DFT results

Crystal, Space group, Theory, Remark, Mixing energy relative to TiTaRu4Al2 and TiNbRu4Al2 in the P4/mmm structure [meV per atom]
Ti2TaNbRu8Al4, "I4/mmm, tetragonal", DFT-PBEsol, doubtful: it includes the strain energy of another functional's geometry, 0.025